Computed values

At the r²SCAN+rVV10 level, a neutral Co-on-Rh antisite in La8Rh3Co [R-3m] (24-atom cell) (remark: doubtful: it relaxed to a cell whose proportions differ from the given one's by over 8%) shows a density of states within about 0.4 eV of the Fermi level of 0.935 states/eV per atom.